Calculated properties

Within r2SCAN, Sr$_{2}$Al$_{3}$Ge [Pmm2, No. 25] is found to have a real permittivity ε′ at 633 nm of 12 and an imaginary permittivity ε″ at 633 nm of 19.
Within r2SCAN, V$_{2}$GaC [R3m, No. 160] is found to have a real permittivity ε′ at 633 nm of 4.1 and an imaginary permittivity ε″ at 633 nm of 19.
Within r2SCAN+rVV10, Ta$_{2}$PtTe$_{6}$ [C2/m, No. 12] is found to have a real permittivity ε′ at 633 nm of 10 and an imaginary permittivity ε″ at 633 nm of 11.
ScTaFe$_{2}$ [P4/mmm, No. 123] was studied in r2SCAN, where its real permittivity ε′ at 633 nm equals 6.2 and its imaginary permittivity ε″ at 633 nm equals 24.
Within r2SCAN, BaNiIrZn [R3m, No. 160] is found to have a real permittivity ε′ at 633 nm of 1.1 and an imaginary permittivity ε″ at 633 nm of 13.
Within r2SCAN, Y$_{3}$AgGa$_{12}$ [P4/mmm, No. 123] is found to have a real permittivity ε′ at 633 nm of -17 and an imaginary permittivity ε″ at 633 nm of 35.
Within r2SCAN, CaIrAl [Pbcm, No. 57] is found to have a real permittivity ε′ at 633 nm of 0.71 and an imaginary permittivity ε″ at 633 nm of 18.
Within r2SCAN+rVV10, Ba3WN3 [P63/m] is found to have a real permittivity ε′ at 633 nm of 6.0 and an imaginary permittivity ε″ at 633 nm of 2.3.